{"formula": "AlHfPd2", "sg": "#123", "case": "with the lattice vectors of MgHfPd2", "xc": "HSE06", "density of electronic states g(E) within roughly 0.2 eV on either side of the Fermi level [states/eV per atom]": 0.509, "avg. Fermi velocity v_F [10⁵ m/s]": 6.237}